First-principles data

FeNiTlTeS in C2221
functional: PBEsol
remark: not the ground state
density: 7.838 g/cm³
mean distance to the nearest neighbour: 2.469 Å
lattice constant a: 5.451 Å
lattice constant b: 13.90 Å
lattice constant c: 5.352 Å
mean distance from S to its 4 nearest neighbours: 2.183 Å

GeSi2N4 in Imma, neutral H interstitial, 28-atom cell
functional: PBEsol
calculated widest gap near the Fermi level: 1.786 eV
calculated gap between filled and empty levels: 0.000 eV